First-principles data

Task: estimate the PBEsol+DMFT result for monoclinic Hf$_2$Cr$_2$C$_3$ (No. 12).
Answer: largest lasting moment of a d shell in the paramagnet 0.310 μB, largest instantaneous moment of a d shell 1.891 μB and mass enhancement of the quasiparticles 1.266

Q: What does PBEsol+DMFT give for Zr replacing Hf (Zr$_{\mathrm{Hf}}$) in cubic IrFeHf$_2$ (No. 225) (1 out of 16)?
A: The largest lasting moment of a d shell in the paramagnet is 1.082 μB and the largest instantaneous moment of a d shell is 1.921 μB.

Task: estimate the PBEsol+DMFT result for Ge replacing Cr (Ge$_{\mathrm{Cr}}$) in rock-salt chromium nitride (1 out of 16) (remark: not the ground state).
Answer: largest lasting moment of a d shell in the paramagnet 2.838 μB and largest instantaneous moment of a d shell 3.057 μB

Q: What does PBEsol+DMFT give for filled β-Mn-type Ni$_2$Mo$_3$N?
A: The largest lasting moment of a d shell in the paramagnet is 0.081 μB and the largest instantaneous moment of a d shell is 1.747 μB.

Q: What does PBEsol+DMFT give for cubic RhMnHf$_2$(110) (No. 225) (film thickness 9.0 Å)?
A: The largest lasting moment of a d shell in the paramagnet is 2.365 μB and the largest instantaneous moment of a d shell is 2.850 μB.

Task: estimate the PBEsol+DMFT result for SrNi3 (R-3m).
Answer: largest lasting moment of a d shell in the paramagnet 0.292 μB, largest instantaneous moment of a d shell 0.979 μB and mass enhancement of the quasiparticles 2.059

Task: estimate the PBEsol+DMFT result for orthorhombic NiPt$_4$Co$_2$Fe$_3$ (No. 25).
Answer: largest lasting moment of a d shell in the paramagnet 2.501 μB and largest instantaneous moment of a d shell 2.760 μB

Task: estimate the PBEsol+DMFT result for Si substituting for Co in Co (Fm-3m) (1 in 27).
Answer: largest lasting moment of a d shell in the paramagnet 0.625 μB and largest instantaneous moment of a d shell 1.586 μB

Task: estimate the PBEsol+DMFT result for trigonal Ni$_9$PtMn$_2$(0001) (No. 164) (film thickness 6.1 Å).
Answer: largest lasting moment of a d shell in the paramagnet 3.929 μB and largest instantaneous moment of a d shell 4.014 μB

Q: What does PBEsol+DMFT give for neutral antisite Mn on the Ga sublattice (Mn$_{\mathrm{Ga}}$) in tetragonal GaFeMn (No. 107) (periodic cell with 27 atoms)?
A: The largest lasting moment of a d shell in the paramagnet is 2.781 μB and the largest instantaneous moment of a d shell is 3.119 μB.

Task: estimate the PBEsol+DMFT result for rhombohedral ZnMn$_2$C(11$\bar{2}$0) (No. 166) (film thickness 7.0 Å).
Answer: largest lasting moment of a d shell in the paramagnet 2.898 μB and largest instantaneous moment of a d shell 3.191 μB

Task: estimate the PBEsol+DMFT result for Zn replacing Ni (Zn$_{\mathrm{Ni}}$) (site 4 of 4) in orthorhombic Al$_6$Ni$_4$CoRh (No. 25) (1 out of 8).
Answer: largest lasting moment of a d shell in the paramagnet 0.340 μB and largest instantaneous moment of a d shell 1.346 μB

Q: What does PBEsol+DMFT give for NbCo2Sn (Pmma)?
A: The largest lasting moment of a d shell in the paramagnet is 0.441 μB and the largest instantaneous moment of a d shell is 1.707 μB.

Task: estimate the PBEsol+DMFT result for La2NiO4 (Cmce).
Answer: largest lasting moment of a d shell in the paramagnet 1.837 μB and largest instantaneous moment of a d shell 1.889 μB

Q: What does PBEsol+DMFT give for monoclinic VHfSe$_4$ (No. 11)?
A: The largest lasting moment of a d shell in the paramagnet is 0.977 μB, the largest instantaneous moment of a d shell is 2.002 μB and the mass enhancement of the quasiparticles is 1.825.

Task: estimate the PBEsol+DMFT result for a (11-20) film of SrIrNiZn (about 8 Å thick).
Answer: largest lasting moment of a d shell in the paramagnet 0.190 μB, largest instantaneous moment of a d shell 0.997 μB and mass enhancement of the quasiparticles 1.327